First-principles data

compound	space group	case	theory	remark	result
5-atom Ru cluster on CH3-terminated Si(111), with one CH3 per top-layer Si atom	-	most favorable adsorption geometry found, cluster unreacted with the surface	rev-vdW-DF2	the same calculation in r2SCAN+rVV10 missed its lab check; may include a change of the surface itself; an atom lies within the surface; the lowest form lies wholly beneath the top layer; the flat form isn't level	energy per atom relative to the bulk metal 0.81 eV; Eb/n relative to isolated gas-phase atoms (positive = bound) 6.35 eV; splitting energy into 3-atom + 2-atom adsorbed clusters 2.90 eV
Q³ α-cristobalite SiO2(101) surface (4.9 SiOH nm⁻²)	-	band of the antisymmetric Ir-C stretch of CH bonded to two C and Ir (mixed with the skeletal bend at CH bonded to two C and Ir; one mode per cell) at the reacting site after the step O-H* + Ir(MeCp)(chd) → O-Ir(chd)* + MeCpH (chd = 1,3-cyclohexadiene), cell area 1.6 nm²	r2SCAN+rVV10	not checked against measurements; the product may have lower forms	infrared intensity I⊥ (per cell, field perpendicular to the surface plane) 0.9 km/mol
reaction Pt(CH3)3(Cp)* → Pt(CH3)2(Cp)* + CH3* on Si-terminated PtSi(011) (axes b < a < c) precovered with 5.7 I per nm²	-	surface cell area 1.58 nm²	r2SCAN+rVV10//rev-vdW-DF2	the same calculation in rev-vdW-DF2 missed its lab check on clean surfaces' barriers; the surface itself rearranges	activation energy (Ea) relative to the adsorbed reactant state 1.18 eV; saddle-point energy with respect to the gaseous reactant 0.66 eV
clean InSb(110) surface	-	reaction CBr4(g) → CBr3* + Br* (dissociative adsorption; CBr3 goes to the Sb atom and Br to the In atom) at two bonded surface atoms (bare In and bare Sb), 1.80 nm² surface cell	HSE06-D3(BJ)//r2SCAN+rVV10	r2SCAN+rVV10 missed its lab check on barriers; its electronic state is in doubt	activation energy (largest minimum-to-saddle rise) 0.66 eV; ETS relative to separated reactants -0.16 eV; reverse barrier 2.37 eV
ZrN	Fm-3m, #225	diffusion of interstitial argon, at the highest saddle point of the 3D migration path, Ar with 4 N and 6 Zr neighbors and host N off-site, while at the energy minimum Ar displaces one N and sits on its site	r2SCAN	rough, from a coarse k-mesh	relaxation volume 23.7 Å3
gaseous SnF4(PMe3)	-	name: tetrafluoro(trimethylphosphine)tin	G0W0@ωB97X-D3(BJ)//ωB97X-D3(BJ)	-	vertical ionization energy from occupied level 1 (counted from the HOMO, degenerate levels as one) 11.0 eV
O vacancy with extra F near the Si(001)/SiO2 interface, model 3	-	5.6 angstroms inside the SiO2 (amorphous) from interface 1	r2SCAN	one site in one model; not checked against measurements	energy change on passivation, with atoms exchanged with F2 molecules and the Fermi level at the centre of the silicon band gap (negative if energy is released) -4.07 eV; ΔE_rxn for passivation (HF in, 1/2 H2 out, EF at Si midgap, neg. = exothermic) -1.25 eV
bare, unpassivated (10-10) GaN	-	surface N atom (bonded to 3 Ga, and to B of the adsorbate; level with the adsorbate-free surface's top heavy atom) beside intact adsorbed BF3, surface coverage 1.01 nm⁻²	r2SCAN ΔSCF on r2SCAN+rVV10 geometries	its lab check passed, but had no case like this; partly dissociated, with a bond stretched by over 18%	N 1s core-level binding energy (CLBE, from the surface's pre-adsorption vacuum level, aligned to one measured peak) 402.34 eV; EB(N 1s) − EB(substrate N 1s) 0.55 eV; initial-state contribution to the N 1s core-level shift relative to the substrate peak 0.12 eV; core-hole screening contribution to the N 1s BE shift relative to the substrate signal 0.43 eV
the gas-phase protolysis Hf(N(CH3)2)3Cp + HCl → Hf(N(CH3)2)2CpCl + HN(CH3)2	-	-	PW6B95-D3(BJ)//ωB97X-D3(BJ)	the same calculation in ωB97M-V missed its lab check on transition metals' reaction enthalpies	enthalpy of reaction at 298 K -117.6 kJ/mol
aqueous Si–Si hydrolysis of the silicon model cluster Si(SiH3)F2–SiH3	-	associative mechanism, in pure water, 6 extra water molecules treated explicitly	PBE0-D3(BJ)/SMD//B3LYP-D4	this method missed its lab check	free energy of activation ΔG_act (25 °C, max. rise from reactants or any prior minimum) 61.8 kJ/mol; per-bond log10 TST rate (rate in s⁻¹) in water alone at T = 25 °C 2.0
amorphous gallium zinc oxide with an atomic Ga:Zn ratio of 1:5	-	Ga atom (neighbours O at 1.85, 1.86 and 1.88 Å; nearest metal Zn at 2.89 Å; 1.75 Å from the defect) with the most spin in its sphere at an O vacancy with one H 2.4 Å away (charge 0; as H on metal; the missing O was bonded to 1 Ga and 3 Zn; the metals nearest to the vacant site are Ga at 1.7 Å, Zn at 2.1 Å, Zn at 2.1 Å, Zn at 2.5 Å and Ga at 3.2 Å)	HSE06 on r2SCAN geometries	not checked against measurements; a learned potential made the glass; this method's Ga and In couplings were 30 to 70% too small in two measured radicals; the isotropic part lacks core polarization; this form is never the stable one in HSE06	⁶⁹Ga isotropic hyperfine coupling constant 2228 MHz; gallium-69 principal hyperfine value of least magnitude 2150 MHz; principal value of A(⁶⁹Ga) with the second-largest magnitude 2153 MHz; principal ⁶⁹Ga HFCC (largest in magnitude) 2382 MHz
hexagonal BN	-	magnesium replacing boron adjacent to magnesium replacing boron (MgB–MgB), using measured cell parameters, net charge 0	r2SCAN	such values missed their lab check, which had only other elements	B 1s XPS binding energy shift from the pristine host (initial-state approximation, one atom 2.3 Å away from the defect center) -1.51 eV; B 1s XPS binding energy shift from the pristine host (initial-state approximation, one atom 2.4 Å away from the defect center) -0.41 eV; B 1s XPS binding energy shift from the pristine host (initial-state approximation, one atom 3.2 Å away from the defect center) -0.71 eV; B 1s XPS binding energy shift from the pristine host (initial-state approximation, one atom 3.4 Å away from the defect center) -1.08 eV; B 1s XPS binding energy shift from the pristine host (initial-state approximation, one atom 3.5 Å away from the defect center) -0.65 eV; B 1s XPS binding energy shift from the pristine host (initial-state approximation, one atom 3.6 Å away from the defect center) 0.74 eV
gaseous B(NCO)3	-	name: tris(isocyanato)borane	binary-encounter-Bethe (BEB) theory on Hartree-Fock orbitals with an ωB97M-V threshold	this method missed its lab check	σ_max (total electron-impact ionization) 12.9 Å²
amorphous gallium zinc oxide with an atomic Ga:Zn ratio of 1:2	-	Zn atom (bonded to 5 O; to 4 O without the defect; 2.49 Å from the defect) at interstitial H (charge -1; as a hydroxyl; nearest metals Zn at 2.5 Å, Zn at 2.6 Å, Ga at 2.7 Å, Zn at 2.7 Å and Ga at 2.7 Å)	r2SCAN	such values missed their lab check; a learned potential made the glass; metals trap two of the electrons, and in HSE06 such forms are almost never as stable as charge +1; includes a lasting rearrangement of the glass	nuclear quadrupole coupling constant C_Q of ⁶⁷Zn -26.4 MHz; EFG asymmetry parameter η 0.81
polar orthorhombic (Pca21) ZrO2 with N on 3.12% of the anion sites and H on 3.12% of the anion sites	-	stress-free conditions, Zr32O60N2H2 computational cell, 32 formula units reversing polarization by the lowest-barrier unconstrained path located	r2SCAN+rVV10	not checked against measurements; its saddle is one of uniform reversal	ΔEsw (switching barrier) 34.2 meV per formula unit
HF-induced splitting of GeH2(OH)-SeGeH3 (GeSe model cluster) at its Ge–Se bond under aqueous conditions	-	plus 3 explicit H2O, etchant conc. 1 M, proceeding associatively	PBE0-D3(BJ)/SMD//B3LYP-D4	this method missed its lab check	G(reactant complex) − G(separated reactants) at 25 °C 14.7 kJ/mol; relative Gibbs free energy of TS1 (Ge-F bond forming and 2 H transfers, 25 °C, separated reactants set to zero) 52.5 kJ/mol; G(adduct intermediate) − G(separated reactants) at 25 °C 50.6 kJ/mol; ΔG‡(TS2) with respect to the separated reactants for Ge–Se bond scission at 25 °C 63.9 kJ/mol; free energy of the product complex with respect to the isolated reactants at 25 °C 46.7 kJ/mol